Computed values

When an O atom (bonded to 3 In and 1 Zn; 2.85 Å from the defect) at interstitial H (charge -1; as H on metal; nearest metals Zn at 1.6 Å, Zn at 1.8 Å, Ga at 2.8 Å, Ga at 3.0 Å and In at 3.1 Å) in amorphous InGaZnO4 generated with a cooling rate of 3 K/ps is calculated with DFT-r2SCAN (remark: not checked against measurements; a learned potential made the glass; usually not the lowest form at this charge; without the cell's charged background, about 0.2 eV higher per unit of positive charge; with the core hole its sign may differ), the initial-state O 1s binding-energy shift (relative to its element's mean in the defect-free film) is -0.19 eV and the initial-state O 1s binding-energy shift (relative to the same atom without the defect) is 0.10 eV.
We ran DFT-r2SCAN on an O atom (bonded to 1 In and 3 Zn; 2.57 Å from the defect) at an O vacancy holding one H (charge +1; as H on metal; the missing O was bonded to 1 In and 3 Zn; nearest metals Zn at 1.9 Å, Zn at 2.0 Å, In at 2.4 Å, Zn at 2.8 Å and Zn at 3.1 Å) in amorphous In-Zn oxide (In:Zn = 1:5) (remark: not checked against measurements; a learned potential made the glass; without the cell's charged background, about 0.2 eV higher per unit of positive charge; with the core hole its sign may differ) and found that its initial-state O 1s binding-energy shift (relative to its element's mean in the defect-free film) is 0.38 eV and its initial-state O 1s binding-energy shift (relative to the same atom without the defect) is 0.30 eV.
When an O atom (bonded to 2 In and 1 Ga; 3.45 Å from the defect) at interstitial H (charge -1; as a hydroxyl; nearest metals In at 2.7 Å, In at 2.8 Å, In at 2.9 Å, Ga at 2.9 Å and Zn at 3.1 Å) in amorphous 3:1:1 indium-gallium-zinc oxide is calculated with DFT-r2SCAN (remark: not checked against measurements; a learned potential made the glass; it may ionize in a larger cell; metals trap two of the electrons, and in HSE06 such forms are almost never as stable as charge +1; includes a lasting rearrangement of the glass; without the cell's charged background, about 0.2 eV higher per unit of positive charge; with the core hole its sign may differ), the initial-state O 1s binding-energy shift (relative to its element's mean in the defect-free film) is -0.11 eV and the initial-state O 1s binding-energy shift (relative to the same atom without the defect) is 0.17 eV.
When an O atom (bonded to 4 In; 3.01 Å from the defect) at interstitial H (charge -1; as a hydroxyl; nearest metals In at 2.9 Å, In at 2.9 Å, In at 2.9 Å, In at 3.0 Å and In at 3.0 Å) in In2O3 in the amorphous phase is calculated with DFT-r2SCAN (remark: not checked against measurements; a learned potential made the glass; it may ionize in a larger cell; metals trap two of the electrons, and in HSE06 such forms are almost never as stable as charge +1; includes a lasting rearrangement of the glass; without the cell's charged background, about 0.2 eV higher per unit of positive charge; with the core hole its sign may differ), the initial-state O 1s binding-energy shift (relative to its element's mean in the defect-free film) is 0.06 eV and the initial-state O 1s binding-energy shift (relative to the same atom without the defect) is -0.23 eV.
We ran DFT-r2SCAN on an O atom (bonded to 2 In and 2 Zn; 3.27 Å from the defect) at interstitial H (charge -1; as a hydroxyl; nearest metals Zn at 2.2 Å, In at 2.5 Å, In at 2.7 Å, Ga at 3.3 Å and Ga at 3.3 Å) in amorphous 3:1:2 indium-gallium-zinc oxide (remark: not checked against measurements; a learned potential made the glass; the structure isn't a minimum in HSE06; it may ionize in a larger cell; metals trap two of the electrons, and in HSE06 such forms are almost never as stable as charge +1; includes a lasting rearrangement of the glass; without the cell's charged background, about 0.2 eV higher per unit of positive charge; with the core hole its sign may differ) and found that its initial-state O 1s binding-energy shift (relative to its element's mean in the defect-free film) is 0.17 eV and its initial-state O 1s binding-energy shift (relative to the same atom without the defect) is 0.03 eV.
When an O atom (bonded to 4 In; 2.94 Å from the defect) at interstitial H (charge -1; as a hydroxyl; nearest metals In at 2.7 Å, In at 2.7 Å, In at 2.7 Å, In at 2.8 Å and In at 2.9 Å) in a-InGaO (In:Ga = 3:1) is calculated with DFT-r2SCAN (remark: not checked against measurements; a learned potential made the glass; it may ionize in a larger cell; metals trap two of the electrons, and in HSE06 such forms are almost never as stable as charge +1; without the cell's charged background, about 0.2 eV higher per unit of positive charge; with the core hole its sign may differ), the initial-state O 1s binding-energy shift (relative to its element's mean in the defect-free film) is 0.60 eV and the initial-state O 1s binding-energy shift (relative to the same atom without the defect) is 0.19 eV.
When an O atom (bonded to 3 In and 1 Zn; 2.41 Å from the defect) at an O vacancy holding two H (charge +2; as one H on metal and a hydroxyl; the missing O was bonded to 1 In and 3 Zn; nearest metals Zn at 2.0 Å, Zn at 2.3 Å, Zn at 2.4 Å, In at 2.4 Å and Zn at 3.2 Å) in amorphous In-Zn oxide (In:Zn = 1:3) is calculated with DFT-r2SCAN (remark: not checked against measurements; a learned potential made the glass; without the cell's charged background, about 0.2 eV higher per unit of positive charge; with the core hole its sign may differ), the initial-state O 1s binding-energy shift (relative to its element's mean in the defect-free film) is -0.14 eV and the initial-state O 1s binding-energy shift (relative to the same atom without the defect) is 0.18 eV.
We ran DFT-r2SCAN on an O atom (bonded to 1 Ga and 3 Zn; 3.86 Å from the defect) at interstitial H (charge +1; as a hydroxyl; nearest metals Zn at 2.4 Å, Zn at 2.4 Å, Zn at 2.6 Å, Zn at 2.8 Å and Zn at 2.8 Å) in a-GaZnO (Ga:Zn = 1:5) (remark: not checked against measurements; a learned potential made the glass; includes a lasting rearrangement of the glass; without the cell's charged background, about 0.2 eV higher per unit of positive charge; with the core hole its sign may differ) and found that its initial-state O 1s binding-energy shift (relative to its element's mean in the defect-free film) is -0.30 eV and its initial-state O 1s binding-energy shift (relative to the same atom without the defect) is -0.05 eV.
When an O atom (bonded to 2 In and 2 Zn; to 3 In and 1 Zn without the defect; 3.01 Å from the defect) at an O vacancy holding one H (charge -1; as H on metal; the missing O was bonded to 3 In and 1 Zn; nearest metals In at 1.8 Å, In at 2.0 Å, Zn at 2.1 Å, In at 3.2 Å and In at 3.4 Å) in a-InZnO (In:Zn = 2:1) is calculated with DFT-r2SCAN (remark: not checked against measurements; a learned potential made the glass; it may ionize in a larger cell; metals trap two of the electrons, and in HSE06 such forms are almost never as stable as charge +1; includes a lasting rearrangement of the glass; without the cell's charged background, about 0.2 eV higher per unit of positive charge; with the core hole its sign may differ), the initial-state O 1s binding-energy shift (relative to its element's mean in the defect-free film) is -0.08 eV and the initial-state O 1s binding-energy shift (relative to the same atom without the defect) is 0.01 eV.
We ran DFT-r2SCAN on an O atom (bonded to 3 In; 3.82 Å from the defect) at an O vacancy holding two H (charge +2; as one H on metal and a hydroxyl; the missing O was bonded to 3 In and 1 Zn; nearest metals In at 1.9 Å, In at 2.3 Å, Zn at 2.6 Å, In at 2.8 Å and In at 3.4 Å) in amorphous 10:1:1 indium-gallium-zinc oxide (remark: not checked against measurements; a learned potential made the glass; without the cell's charged background, about 0.2 eV higher per unit of positive charge; with the core hole its sign may differ) and found that its initial-state O 1s binding-energy shift (relative to its element's mean in the defect-free film) is -0.60 eV and its initial-state O 1s binding-energy shift (relative to the same atom without the defect) is 0.07 eV.
We ran DFT-r2SCAN on an O atom (neighbours Zn at 1.99 Å (which has 4 O), Zn at 2.03 Å (4 O), Zn at 2.05 Å (4 O), In at 2.11 Å (5 O)) in amorphous 1:3:2 indium-gallium-zinc oxide (defect-free, quenched sample 5) (remark: not checked against measurements; a learned potential made the glass) and found that its initial-state O 1s binding-energy shift (relative to its element's mean in the defect-free film) is -0.09 eV.
When an O atom (bonded to 1 In and 2 Ga; 3.88 Å from the defect) at an O vacancy holding one H (charge +1; as H on metal; the missing O was bonded to 1 In and 2 Ga; nearest metals Ga at 1.8 Å, In at 2.2 Å, Ga at 2.9 Å, Ga at 3.4 Å and Ga at 3.6 Å) in amorphous 2:3:1 indium-gallium-zinc oxide is calculated with DFT-r2SCAN (remark: not checked against measurements; a learned potential made the glass; includes a lasting rearrangement of the glass; without the cell's charged background, about 0.2 eV higher per unit of positive charge; with the core hole its sign may differ), the initial-state O 1s binding-energy shift (relative to its element's mean in the defect-free film) is -0.07 eV and the initial-state O 1s binding-energy shift (relative to the same atom without the defect) is -0.10 eV.
When an O atom (bonded to 1 In and 2 Ga; 3.33 Å from the defect) at an O vacancy (charge 0; the missing O was bonded to 1 In and 2 Ga; nearest metals In at 1.5 Å, Ga at 1.8 Å, Ga at 2.5 Å, Ga at 3.4 Å and Ga at 3.7 Å) in a-InGaO (In:Ga = 1:5) is calculated with DFT-r2SCAN (remark: not checked against measurements; a learned potential made the glass; with the core hole its sign may differ), the initial-state O 1s binding-energy shift (relative to its element's mean in the defect-free film) is 0.75 eV and the initial-state O 1s binding-energy shift (relative to the same atom without the defect) is 0.14 eV.
We ran DFT-r2SCAN on an O atom (bonded to 2 In and 1 Zn; 2.40 Å from the defect) at an O vacancy (charge +2; the missing O was bonded to 2 In, 1 Ga and 1 Zn; nearest metals Zn at 1.9 Å, Ga at 2.0 Å, In at 2.4 Å, In at 2.6 Å and Ga at 3.3 Å) in amorphous 2:1:2 indium-gallium-zinc oxide (remark: not checked against measurements; a learned potential made the glass; without the cell's charged background, about 0.2 eV higher per unit of positive charge; with the core hole its sign may differ) and found that its initial-state O 1s binding-energy shift (relative to its element's mean in the defect-free film) is -0.36 eV and its initial-state O 1s binding-energy shift (relative to the same atom without the defect) is 0.02 eV.
We ran DFT-r2SCAN on an O atom (bonded to 1 In and 2 Ga; 3.90 Å from the defect) at interstitial H (charge -1; as H on metal; nearest metals Ga at 1.8 Å, In at 2.0 Å, Zn at 2.4 Å, In at 2.5 Å and Ga at 2.8 Å) in amorphous 3:2:1 indium-gallium-zinc oxide (remark: not checked against measurements; a learned potential made the glass; usually not the lowest form at this charge; includes a lasting rearrangement of the glass; without the cell's charged background, about 0.2 eV higher per unit of positive charge; with the core hole its sign may differ) and found that its initial-state O 1s binding-energy shift (relative to its element's mean in the defect-free film) is -0.14 eV and its initial-state O 1s binding-energy shift (relative to the same atom without the defect) is 0.00 eV.
We ran DFT-r2SCAN on interstitial H (charge -1; with two electrons trapped on metals) in a-GaZnO (Ga:Zn = 2:1) (remark: not checked against measurements; a learned potential made the glass; without the cell's charged background, about 0.2 eV higher per unit of positive charge; with the core hole its sign may differ; most sites include a lasting rearrangement of the glass; most sites are probably less stable than at charge +1) and found that its initial-state O 1s binding-energy shift (averaged over the O other than a hydroxyl's within 4 Å of the defect, relative to the same atoms without it, mean over 6 sites) is -0.07 eV, its initial-state O 1s binding-energy shift (averaged over the O other than a hydroxyl's within 4 Å of the defect, relative to the same atoms without it, lowest of 6 sites) is -0.18 eV and its initial-state O 1s binding-energy shift (averaged over the O other than a hydroxyl's within 4 Å of the defect, relative to the same atoms without it, highest of 6 sites) is 0.04 eV.
When an O atom (bonded to 1 In and 3 Zn; 3.95 Å from the defect) at interstitial H (charge +1; as a hydroxyl; nearest metals Zn at 2.5 Å, In at 2.6 Å, In at 2.6 Å, Zn at 2.6 Å and Zn at 2.9 Å) in a-InZnO (In:Zn = 1:1) is calculated with DFT-r2SCAN (remark: not checked against measurements; a learned potential made the glass; includes a lasting rearrangement of the glass; without the cell's charged background, about 0.2 eV higher per unit of positive charge; with the core hole its sign may differ), the initial-state O 1s binding-energy shift (relative to its element's mean in the defect-free film) is 0.07 eV and the initial-state O 1s binding-energy shift (relative to the same atom without the defect) is 0.02 eV.
When an O atom (bonded to 4 Zn; 3.19 Å from the defect) at interstitial H (charge +1; as a hydroxyl; nearest metals Zn at 2.5 Å, Zn at 2.7 Å, Zn at 2.8 Å, Ga at 2.8 Å and Ga at 3.1 Å) in a-GaZnO (Ga:Zn = 1:2) is calculated with DFT-r2SCAN (remark: not checked against measurements; a learned potential made the glass; includes a lasting rearrangement of the glass; without the cell's charged background, about 0.2 eV higher per unit of positive charge; with the core hole its sign may differ), the initial-state O 1s binding-energy shift (relative to its element's mean in the defect-free film) is 0.17 eV and the initial-state O 1s binding-energy shift (relative to the same atom without the defect) is 0.19 eV.
When an O atom (bonded to 1 In and 2 Ga; 2.89 Å from the defect) at an O vacancy (charge 0; the missing O was bonded to 4 Ga; nearest metals Ga at 1.8 Å, Ga at 2.1 Å, Ga at 2.3 Å, Ga at 2.3 Å and Ga at 3.2 Å) in a-InGaO (In:Ga = 1:2) is calculated with DFT-r2SCAN (remark: not checked against measurements; a learned potential made the glass; with the core hole its sign may differ), the initial-state O 1s binding-energy shift (relative to its element's mean in the defect-free film) is -0.28 eV and the initial-state O 1s binding-energy shift (relative to the same atom without the defect) is -0.11 eV.
We ran DFT-r2SCAN on an O atom (bonded to 1 In and 3 Ga; 2.91 Å from the defect) at interstitial H (charge -1; as a hydroxyl; nearest metals Ga at 2.6 Å, In at 2.6 Å, In at 2.6 Å, In at 2.7 Å and In at 3.2 Å) in a-InGaO (In:Ga = 1:1) (remark: not checked against measurements; a learned potential made the glass; it may ionize in a larger cell; metals trap two of the electrons, and in HSE06 such forms are almost never as stable as charge +1; without the cell's charged background, about 0.2 eV higher per unit of positive charge; with the core hole its sign may differ) and found that its initial-state O 1s binding-energy shift (relative to its element's mean in the defect-free film) is 0.24 eV and its initial-state O 1s binding-energy shift (relative to the same atom without the defect) is 0.03 eV.
When an O atom (bonded to 1 In and 3 Zn; 3.11 Å from the defect) at interstitial H (charge +1; as a hydroxyl; nearest metals Zn at 2.3 Å, In at 2.5 Å, Zn at 2.6 Å, In at 2.7 Å and Zn at 3.2 Å) in amorphous 1:1:2 indium-gallium-zinc oxide is calculated with DFT-r2SCAN (remark: not checked against measurements; a learned potential made the glass; without the cell's charged background, about 0.2 eV higher per unit of positive charge; with the core hole its sign may differ), the initial-state O 1s binding-energy shift (relative to its element's mean in the defect-free film) is 0.35 eV and the initial-state O 1s binding-energy shift (relative to the same atom without the defect) is 0.00 eV.
We ran DFT-r2SCAN on an O atom (bonded to 2 In and 1 Zn; 3.47 Å from the defect) at interstitial H (charge -1; as a hydroxyl; nearest metals Zn at 2.4 Å, Zn at 2.5 Å, In at 2.6 Å, In at 2.6 Å and In at 2.8 Å) in a-InZnO (In:Zn = 1:2) (remark: not checked against measurements; a learned potential made the glass; it may ionize in a larger cell; metals trap two of the electrons, and in HSE06 such forms are almost never as stable as charge +1; includes a lasting rearrangement of the glass; without the cell's charged background, about 0.2 eV higher per unit of positive charge; with the core hole its sign may differ) and found that its initial-state O 1s binding-energy shift (relative to its element's mean in the defect-free film) is -0.59 eV and its initial-state O 1s binding-energy shift (relative to the same atom without the defect) is -0.13 eV.
We ran DFT-r2SCAN on an O atom (bonded to 2 In, 1 Ga and 1 Zn; 2.69 Å from the defect) at interstitial H (charge -1; as H on metal; nearest metals Zn at 1.7 Å, In at 1.8 Å, In at 2.7 Å, Zn at 3.3 Å and In at 3.4 Å) in amorphous In-Ga-Zn oxide (In:Ga:Zn = 1:3:6) (remark: not checked against measurements; a learned potential made the glass; usually not the lowest form at this charge; without the cell's charged background, about 0.2 eV higher per unit of positive charge; with the core hole its sign may differ) and found that its initial-state O 1s binding-energy shift (relative to its element's mean in the defect-free film) is -0.36 eV and its initial-state O 1s binding-energy shift (relative to the same atom without the defect) is -0.26 eV.
When an O atom (of a hydroxyl; neighbours Zn at 2.03 Å (which has 4 O), In at 2.25 Å (6 O), In at 2.33 Å (6 O); H at 0.971 Å; 0.97 Å from the defect) at interstitial H (charge +1; as a hydroxyl; nearest metals Zn at 2.4 Å, Zn at 2.6 Å, In at 2.7 Å, In at 2.9 Å and Zn at 3.0 Å) in amorphous 5:1:6 indium-gallium-zinc oxide is calculated with DFT-r2SCAN (remark: not checked against measurements; a learned potential made the glass; without the cell's charged background, about 0.2 eV higher per unit of positive charge; with the core hole its sign may differ), the initial-state O 1s binding-energy shift (relative to its element's mean in the defect-free film) is 1.19 eV and the initial-state O 1s binding-energy shift (relative to the same atom without the defect) is 1.89 eV.